We ran HSE06 on r²SCAN geometries on an In atom (bonded to 5 O at 2.08 to 2.30 Å) in a-InGaZnO (In:Ga:Zn = 1:3:2) (defect-free, quenched sample 5) (remark: such values missed their lab check, which had only other elements; a learned potential made the glass; the sign means little, as η is near 1) and found that its C_Q (e²qQ/h) of ¹¹⁵In is -286 MHz.
We ran r²SCAN-D4/SMD//B3LYP-D4 on the aqueous oxidation of the Si-Si bond of Si(OSiH3)3-SiH3 (a cluster model of silicon under its native oxide) by HO2⁻ (3 further explicit waters, etchant at 1 mol/L, multistep oxidation) (remark: this method missed its lab check; no saddle was found, so a constrained structure stands in for it) and found that its ΔG of TS1 for Si-O bond formation at 25 °C with respect to the separate reactants is 33.9 kJ/mol.
We ran HSE06 (partly with r²SCAN force constants) + T-matrix and Boltzmann transport on Al-site Co (Co_Al) in Al1 As1 (charge -1, 3 unpaired electrons, no free-carrier scattering, 1e20 defects/cm³) (remark: the same calculation in r2SCAN missed its lab check on dopants that give free carriers; the defect's scattering is probably a little low; leaves out scattering by the defect's spin or reorientation) and found that its lattice contribution to the thermal conductivity at 200 K is 82.8 W/mK, its lattice contribution to the thermal conductivity at 400 K is 44.8 W/mK and its lattice contribution to the thermal conductivity at 600 K is 30.4 W/mK.
We ran r2SCAN on interstitial F next to interstitial H in alpha-quartz SiO2 (space group P3221) (net spin 1 μB at charge -1 and 0 μB at charge -2) (remark: one charge is never the lowest (negative U); the pair isn't bound at some charges; such barriers missed their lab check, and real ones can be far lower) and found that its ΔE_b for electron capture, q = -1 (classical, from potential energy curves along the configuration coordinate) is 0.00 eV, its electron capture barrier from Marcus theory (initial charge state -1) is 0.00 eV and its Marcus barrier for hole capture in charge state -2 is 0.67 eV.
We ran LAK + Boltzmann transport with a constant mean free path on tetragonal Be12 Co1 (space group I4/mmm, No. 139) (r2SCAN structure) (remark: not checked against measurements) and found that its transverse orbital magnetoresistance ratio averaged over three axes for field times mean free path of 100 T nm is 0.88 %, its transverse orbital magnetoresistance ratio averaged over three axes for field times mean free path of 1000 T nm is 25 %, its relative resistivity change from orbital motion in a longitudinal magnetic field, averaged over three axes at Bℓ = 100 T nm is 0.31 % and its relative resistivity change from orbital motion in a longitudinal magnetic field, averaged over three axes at Bℓ = 1000 T nm is 4.2 %.
We ran harmonic transition-state theory on r²SCAN+rVV10//rev-vdW-DF2 on the reaction CH3CCHC* → CH2CCHC* + H* on Al/Ir-terminated IrAl(110) (remark: the same calculation in rev-vdW-DF2 missed its lab check on barriers) and found that its decadic logarithm of the forward rate coefficient in s⁻¹ at 200 °C is 6.2, its decadic logarithm of the forward rate coefficient in s⁻¹ at 300 °C is 7.1, its decadic logarithm of the forward rate coefficient in s⁻¹ at 400 °C is 7.8 and its log10 k_b (s⁻¹ per site, unit coverages) at 300 °C is 5.5.
When the aqueous cleavage of the Si-Ge bond of Si(GeH3)(OH)2-GeH3 (a cluster model of SiGe) by H3PO4 (3 further explicit waters, etchant at 1 mol/L, associative path) is calculated with ωB97M-V/SMD//B3LYP-D4 (remark: this method missed its lab check), the electronic energy ΔE of the product complex referenced to the free reactants is -141.7 kJ/mol.
We ran r²SCAN+rVV10 on the reaction H2O(g) → OH* + H* (dissociative adsorption; OH goes to the In atom and H to the N atom) at two bonded surface atoms (bare In and bare N) on clean (10-10)-oriented InN surface (1.61 nm² cell) (remark: not checked against measurements) and found that its E_ads before reaction (negative = bound) is -0.87 eV and its energy of reaction, from isolated reactants to product is -2.28 eV.